VSn2S6 (R-3) | rVV10 | bulk modulus: 41 GPa
Cu2PdZn2 (R-3m, no. 166) | PET-OMat-S (machine-learned potential) | bulk modulus: 125 GPa
CuNi2Sn (P4/mmm, no. 123) | PET-OMat-S (machine-learned potential) | bulk modulus: 147 GPa
AsHInNa (P63mc, no. 186) | LDA | bulk modulus: 32 GPa